Calculated properties

Task: estimate the PBEsol result for MnPtGa [F-43m] (remark: not the ground state).
Answer: density of states N(E) averaged over approximately EF ± 0.2 eV 1.045 states/eV per atom, Fermi velocity averaged over the Fermi surface 3.017 10⁵ m/s, spin polarisation of the electronic states near the Fermi level -57.32 % and largest single-site spin moment (m_max) 3.624 μB